First-principles data

La$_3$Ir (Pnma) by HSEsol+SOC => calculated energy band gap 0.0 eV
HfVO$_4$(001) surface (P2$_1$/c), 9.7 Å thick by vdW-DF => magnetic moment 0.2 μ_B/atom